DFT results

formula	space group	system	theory	remark	result
SiC	P63mc	C vacancy at the Si core of the basal 90° Shockley partial, 4H polytype, Burgers vector 1/3⟨1-100⟩, line along ⟨11-20⟩, glide plane (0001), core structure: glide set, with the double-period reconstruction, one defect per 12.3 Å of line	r2SCAN	not checked against measurements	ε(+2/+1) − E<sub>VBM</sub>,bulk at the core 0.64 eV; ε(+1/0) − E<sub>VBM</sub>,bulk at the core 0.88 eV; ε(0/-1) − E<sub>VBM</sub>,bulk at the core 1.90 eV; ε(-1/-2) − E<sub>VBM</sub>,bulk at the core 2.34 eV; +2/+1 charge-state transition energy in the bulk crystal, away from the dislocation, referenced to the bulk valence band edge 1.23 eV; +1/0 charge-state transition energy in the bulk crystal, away from the dislocation, referenced to the bulk valence band edge 1.44 eV
diamond cubic silicon	-	substitutional sulfur impurity (S<sub>Si</sub>), charge +1, spin 1/2, about C3v symmetry, nucleus: Si with 3 Si at 2.35 Å and 1 S at 2.45 Å, with the most spin, mean of 3 alike	DD-PBE0 on HSE06 geometries	-	site spin magnetisation (Voronoi-cell integration) 0.111 electrons
amorphous Si3N4 with 4.3 NH2 and 4.3 NH per nm²	-	reaction N-H* + Hf(NMe2)4 → N-Hf(NMe2)3* + HNMe2 (Hf(NMe2)4 = tetrakis(dimethylamido)hafnium), 1.16 nm² cell	HSE06-D3(BJ)//r²SCAN+rVV10	r2SCAN+rVV10 missed its lab check on barriers; crowded by its periodic images; its edge-sharing tetrahedra may be unusually reactive; one patch of a glass that a learned potential made; the slab has a lower form	apparent activation energy relative to the separated reactants -0.93 eV
amorphous Ga2O3	-	O atom (neighbours Ga at 1.91 Å (which has 5 O), Ga at 1.93 Å (4 O), Ga at 1.94 Å (3 O); 2.9 Å from the defect) at an O vacancy holding one H (charge 0; as H on metal; the missing O was bonded to 3 Ga; nearest metals Ga at 1.7 Å, Ga at 2.0 Å, Ga at 2.2 Å, Ga at 3.0 Å and Ga at 3.4 Å)	r2SCAN	not checked against measurements; a learned potential made the glass; this form is never the stable one in HSE06	¹⁷O Fermi contact term -103 MHz; smallest-magnitude ¹⁷O A-tensor principal component -94.0 MHz; intermediate-magnitude principal value of the ¹⁷O hyperfine tensor -94.0 MHz; ¹⁷O hyperfine coupling A<sub>zz</sub> (largest-magnitude principal value) -120 MHz
uncovered (110) face of molybdenum	-	B atom (bonded to 3 F, and to 3 Mo of the surface) of intact adsorbed BF3, 0.89 nm⁻² coverage	r²SCAN ΔSCF on r²SCAN+rVV10 geometries	not checked against measurements	B 1s binding energy shift relative to B bonded to 3 F in gas-phase BF<sub>3</sub>, with the work function of the adsorbate-free surface added -5.60 eV; initial-state (IS) shift of the B 1s core-electron binding energy from that of B attached to 3 F in gaseous BF<sub>3</sub>, corrected by adding the adsorbate-free surface's work function -0.52 eV; core-hole screening part of ΔE<sub>B</sub>(B 1s) relative to B coordinated by 3 F in BF<sub>3</sub>(g), with the adsorbate-free work function Φ added -5.08 eV
InGaZnO<sub>4</sub> quenched into the amorphous state at 3 K ps⁻¹	-	O atom (bonded to 1 In, 1 Ga and 2 Zn; 2.47 Å from the defect) at interstitial H (charge -1; as a hydroxyl; nearest metals In at 2.5 Å, Zn at 2.6 Å, In at 2.6 Å, Ga at 2.8 Å and Zn at 2.8 Å)	HSE06 on r²SCAN geometries	such values missed their lab check; a learned potential made the glass; it may ionize in a larger cell; metals trap two of the electrons, and in HSE06 such forms are almost never as stable as charge +1	¹⁷O quadrupole coupling constant (C_Q) 3.33 MHz
[SnF<sub>3</sub>(H<sub>2</sub>O)<sub>3</sub>]+ (solvent: water)	-	octahedral structure, 2S + 1 = 1	ωB97M-V/SMD//B3LYP-D4 with no outer waters	-	intrinsic atomic orbital (IAO) charge of the Sn atom 2.18 e; average IAO charge per F ligand -0.64 e; mean IAO fragment charge per aquo ligand 0.25 e; q<sub>IAO</sub>(most positive H) 0.465 e
S at the Cu(111)/Al-terminated wurtzite AlN(0001) coincidence interface	-	area per solute 0.72 nm², supercell with 13:9 surface cells, rotation angle 13.9°, in-plane strains in AlN of -2.2% and -2.2%	PBEsol	the same calculation in r2SCAN missed its lab check; an idealized interface, with no sites tried inside the AlN; the conductor would break within itself first	Rice-Wang ΔW<sub>sep</sub> per solute, solute retained on the cleaved Cu surface (< 0 embrittling) -0.84 eV
amorphous In-Ga-Zn oxide (In:Ga:Zn = 1:1:2)	-	In atom (neighbours O at 2.07, 2.09, 2.10 and 2.18 Å; nearest metal Zn at 3.00 Å; 2.02 Å from the defect) at an O vacancy (charge +1; the missing O was bonded to 1 In, 1 Ga and 1 Zn; nearest metals Ga at 1.6 Å, In at 2.0 Å, Zn at 2.4 Å, Zn at 3.2 Å and Zn at 3.3 Å)	r2SCAN	a learned potential made the glass; this form is never the stable one in HSE06	local s spin magnetization inside the PAW sphere 0.022 electrons; p-orbital spin population in the atom's PAW sphere 0.021 electrons; d-orbital spin population in the atom's PAW sphere 0.012 electrons
a-Ga-Zn-O (Ga:Zn = 1:2) containing an H_i defect	-	simulation cell of 156 atoms, sample ID 1	HSE06 (relaxed in HSE06) + transition-state theory with r²SCAN prefactors	a learned potential made the glass; the activation energy is too high, to judge by measurements	log10 D<sub>eff</sub> [cm²/s] (T = 100 °C, E<sub>F</sub> = CBM, trapping at q = -1) -18.2; log10 D<sub>eff</sub> [cm²/s] (T = 200 °C, E<sub>F</sub> = CBM, trapping at q = -1) -14.8; log10 D<sub>eff</sub> [cm²/s] (T = 300 °C, E<sub>F</sub> = CBM, trapping at q = -1) -12.5; log10 D<sub>eff</sub> [cm²/s] (T = 400 °C, E<sub>F</sub> = CBM, trapping at q = -1) -11.0
reaction Ni(CH2CHCH2)(Cp)* → Ni(cyclo[CCHCHCHCH])(CH2CHCH2)* + H* on Al/Ni-terminated NiAl(110) precovered with 3.2 I per nm²	-	supercell area of 0.94 nm²	r²SCAN+rVV10//rev-vdW-DF2	this method puts whole depositions too far uphill; the layer rearranges into a higher form than its reference, and a lower one may exist	reaction energy E<sub>rxn</sub>, non-interacting separate adsorbates -0.73 eV
amorphous In-Ga-Zn-O (In:Ga:Zn = 3:1:2)	-	Zn atom (bonded to 4 O; 1.86 Å from the defect) at an O vacancy (charge +2; the missing O was bonded to 2 In and 2 Zn; nearest metals Zn at 1.9 Å, In at 2.2 Å, In at 2.3 Å, Zn at 2.5 Å and In at 3.6 Å)	LAK on r²SCAN geometries	such values missed their lab check; a learned potential made the glass	⁶⁷Zn NQCC (C_Q) 33.5 MHz
H_S defect in a free-standing 2H-MoS<sub>2</sub> monolayer	-	-	rev-vdW-DF2	such values missed their lab check	charge-state transition level (+/0) referenced to the VBM 0.48 eV; charge-state transition level (+/0) under the CBM 1.25 eV; ε(+1/0) − E<sub>vac</sub> -5.68 eV; charge-state transition level (0/-) referenced to the VBM 1.48 eV; charge-state transition level (0/-) under the CBM 0.24 eV; ε(0/-1) − E<sub>vac</sub> -4.68 eV
interstitial H atom near the interface of Al<sub>2</sub>O<sub>3</sub> with Al<sub>0.25</sub>Ga<sub>0.75</sub>N(0001)	-	4.6 Å into the Al0.25Ga0.75N from interface 1, the Ga face, (0001), of Al0.25Ga0.75N against Al2O3, bonded to 1 N at charge +1, bonded to 1 Al + 2 Ga at charge -1	HSE06	one site in one model; its depth differs with its charge; this method missed its lab check; includes rebonding	1D configuration coordinate offset ΔQ, charge states +1/-1 7.2 amu^½ Å
elementary step CH<sub>3</sub>C(CH)CH* → CH<sub>3</sub>CCH* + CH* on RhAl(110) with mixed Al/Rh termination	-	-	r²SCAN+rVV10//rev-vdW-DF2	not checked against measurements	reaction energy E<sub>rxn</sub>, non-interacting separate adsorbates 0.03 eV
gaseous Al2(dmae)2(Me)4 in the saturated vapor over solid Al2(dmae)2(Me)4	-	molecular crystal, space group Pccn, 4 formula units per primitive cell, hypothetical packing copied from the In analogue	PBE0-D4//rev-vdW-DF2	the same calculation in rev-vdW-DF2 missed its lab check on differences between like compounds; melting and decomposition are ignored; this method overstates metal-organics' vapor pressures, on average over tenfold	vapor mole fraction y<sub>i</sub> at P<sub>sat</sub> = 1 Torr 1
polar orthorhombic hafnium oxide	Pca2<sub>1</sub>, no. 29	manganese hopping between interstitial positions, path: the lowest for long-range travel along one line, charge +3	PBEsol	depends on the cell's size; not checked against measurements	migration energy 2.43 eV; migration volume (positive if pressure raises the barrier) 7.0 Å^3
the gas-phase dissociative ionization e⁻ + NiHF → NiF + H⁺ + 2 e⁻	-	-	PBE0-D3(BJ)//ωB97X-D3(BJ)	not checked against measurements	reaction threshold energy from thermochemistry at 0 K 16.45 eV
pristine α-Al<sub>2</sub>O<sub>3</sub>(0001)	-	surface Al atom (bonded to 3 O, and to C of the adsorbate; 0.4 Å above the adsorbate-free surface's top heavy atom) beside intact adsorbed pyrrole, 0.73 nm⁻² coverage	r²SCAN ΔSCF on r²SCAN+rVV10 geometries	its calibration, in a metal, may not carry over	Al 2p3/2 core ionization energy (relative to the vacuum level of the surface with no adsorbate, calibrated using one experimental peak) 78.32 eV
Sb substituting for Cu at the Σ5 (310)[001] symmetric tilt grain boundary in fcc Cu	-	one Sb atom per 0.20 nm² of boundary, pulled along its normal at 0 K with the lateral lattice held, 40-site bicrystal 3.6 Å across at its narrowest with boundaries 12 Å apart, strain counted from the clean bicrystal's length, tension positive	PBEsol	not fully relaxed	tensile stress at 19.5% strain 9.9 GPa; tensile stress at 21% strain 10.3 GPa
perovskite polymorph of CaTiO<sub>3</sub>	-	space group Pnma, zero stress, pseudocubic axes with a ≤ b ≤ c	LDA	not checked against measurements	average M–X–M angle between connected octahedra 153.0 deg; largest deviation of α, β or γ from 90° 1.2 deg
the gas-phase reaction Si(CH3)3(OCH3) + Si(NH2)4 → Si(CH3)3(NH2) + Si(NH2)3(OCH3)	-	second reactant: a molecular model of an amino group; surface modeled: silicon nitride	ωB97M-V//ωB97X-D3(BJ)	not checked against measurements; part of the path wasn't followed, so the barrier may be higher	enthalpy of the singlet transition state relative to the separated reactants at 298 K 78.2 kJ/mol
(La + Cl)-doped rutile TiO<sub>2</sub> (8-f.u. cell, 1 Ti replaced with La, 1 O replaced with Cl)	-	most stable configuration found, fully relaxed cell, orthorhombic Imm2, parent rutile axes with a ≤ b	r²SCAN+rVV10	not checked against measurements; the cell is polar, so this may be a frozen ferroelectric's response; undoped rutile TiO2 comes out much too soft; includes local shifts around the defects	P<sub>ion</sub> (formal charges) 16.7 μC/cm2
the reaction Al(N(CH3)2)3* + Ti(N(CH3)2)2Cl2* → Al(N(CH3)2)3Cl* + Ti(N(CH3)2)2Cl* on Al-terminated γ-TiAl(110)	-	-	harmonic transition-state theory on r²SCAN+rVV10//rev-vdW-DF2	the same calculation in rev-vdW-DF2 missed its lab check on barriers; the slab's lower magnetic state isn't used	base-10 logarithm of the per-site forward rate constant in s⁻¹ at 200 °C and unit coverages -5.2; base-10 logarithm of the per-site forward rate constant in s⁻¹ at 300 °C and unit coverages -2.0; base-10 logarithm of the per-site forward rate constant in s⁻¹ at 400 °C and unit coverages 0.3; log10 of the reverse rate constant in s⁻¹ at 300 °C, per site at unit coverages -1.1
adsorbate-free In<sub>2</sub>O<sub>3</sub>(111) (bixbyite)	-	reaction In(CF3COO)3* + 3 H* (on O) → In vacancy holding 3 H + In(CF3COO)3(g) at a top In atom (originally bonded to 5 O), 1.78 nm² supercell	rev-vdW-DF2//r²SCAN+rVV10	not checked against measurements; a state may be metastable	desorption energy (E<sub>des</sub>) of the etch product 3.75 eV
a shorted capacitor of tetragonal (P4mm) KNbO3 (001) between MoO2-ended SrMoO3(001) electrodes	-	17 cation planes thick, ending in KO, cubic perovskite SrMoO3 strained to fit the film, abrupt single-domain model, planes counted from the interface that the polarization points away from	r²SCAN+rVV10	not checked against measurements	out-of-plane polar shift between the cation and anion sublattices at cation layer 13 0.07 Å; out-of-plane polar shift between the cation and anion sublattices at cation layer 14 0.11 Å; out-of-plane polar shift between the cation and anion sublattices at cation layer 15 0.06 Å; out-of-plane polar shift between the cation and anion sublattices at cation layer 16 0.06 Å; out-of-plane polar shift between the cation and anion sublattices at cation layer 17 0.02 Å
heavily doped InGaZnO<sub>4</sub> (R3m) in which 3.1×10²¹ tantalum atoms per cm³ replace 25% of the gallium atoms	-	crystal with separate Ga and Zn layers, neutral dopants in a periodic supercell, undoped r2SCAN lattice parameters, without SOC	HSE06 on r²SCAN geometries	this method missed its lab check; dopant states pin the Fermi level, so the carrier count is an estimate	Drude effective mass in the c direction of the dopant-free host with the same number of electrons in rigid bands 0.999 m0; optical effective mass perpendicular to the c axis (undoped host, rigid bands, same electron concentration) 0.593 m0
gas-phase dissociative electron attachment e⁻ + Ir(dmae)2 → Ir(dmae)⁻ + dmae	-	dmae: 2-dimethylaminoethoxo	ωB97M-V//ωB97X-D3(BJ)	not checked against measurements; a ground state's spin is unsure	reaction threshold energy from thermochemistry at 0 K 5.24 eV
zinc blende SiGe	-	boron in an interstitial position (B<sub>i</sub>), ordered alloy, total magnetic moment 1 μB for q = 0 and 0 μB for q = -1, metastable configuration for q = 0	HSE06	one charge is never the lowest (negative U); such values missed their lab check	0 K emission peak width (FWHM) for capture of a CBM electron by the 0 charge state 0.14 eV
wurtzite CoO(0001) with 5.7 bridging OH per nm² (a model of native cobalt oxide)	-	reaction HfCl4 → HfCl3* + Cl* at a full inhibitor layer of acetic acid (bound by AcOH + OH* → C2H3O2* + H2O; 5.7 per nm²), less one molecule per cell,, supercell area 1.40 nm², p<sub>gas</sub> = 10 Pa	transition-state theory on optB88-vdW//r²SCAN+rVV10	not checked against measurements; from a constrained structure, not a true saddle; other bonds change too; the product can fall back, so it assumes a further step that takes 1 s; this method nearly closes the oxide's gap; with estimated vibrations	log10 of the net turnover frequency in s⁻¹ at 150 °C, neglecting competing reactions -4.4; log10 of the net turnover frequency in s⁻¹ at 250 °C, neglecting competing reactions -3.4; log10 of the net turnover frequency in s⁻¹ at 350 °C, neglecting competing reactions -2.7
reaction H<sub>2</sub>O<sub>2</sub> + SiH<sub>2</sub>(OH)(SiH<sub>2</sub>PH<sub>2</sub>) → H<sub>2</sub>O + SiH<sub>2</sub>(OH)(OSiH<sub>2</sub>PH<sub>2</sub>) in aqueous solution	-	pure water as a continuum only, non-dissociated solutes at 1 mol/L	r²SCAN-D4/SMD//B3LYP-D4	checked against only a few measurements	ΔG<sub>rxn</sub> at 25 °C -523.2 kJ/mol
lone gold adatom on suspended monolayer 1H-MoS<sub>2</sub> with a molybdenum monovacancy	-	-	rev-vdW-DF2 on r²SCAN+rVV10 geometries	not checked against measurements; leaving the opening costs more	energy barrier for passing through the monolayer from the landing site 0.07 eV; energy barrier for passing through the monolayer from its lowest-energy site 0.11 eV